rev-vdW-DF2//r²SCAN+rVV10 predicts that HCOOH on fluorinated β-Ga<sub>2</sub>O<sub>3</sub>(010) (2.9 terminal F and 8.7 bridging F per nm²) (intact molecule, surface coverage 0.73 nm^-2) (remark: not checked against measurements; the surface is metastable, as it has a lower form) has an adsorption energy (negative if bound) of -1.43 eV.